First-principles data

We ran M05-2X on a substitutional S impurity at the O site (S_{O}) (site 1 of 3) in Sr2GeO4 (strontium orthogermanate) (Ama2, no. 40) (1 in 24) (remark: doubtful: the cells may differ in a second way, such as a distortion that only some of them made, so their differences needn't come from the stated change) and found that its calculated largest eigenvalue gap in the neighborhood of the Fermi level is 7.340 eV and its calculated E_gap (HOMO-LUMO) is 7.340 eV. We ran r2SCAN meta-GGA on Zr2Nb2C3 (C2/m, no. 12) and found that its Debye temperature from elastic constants is 618.1 K. When the (110) surface of WMo2Co2 (I4mm) (10.9 Å film) is calculated with r²SCAN+rVV10, the work function Φ is 5.08 eV. We ran HSE06 hybrid DFT on the (11-20) surface of YAlCO (R-3m, no. 166) (8.6 Å film) and found that its E_surf is 1.87 J/m².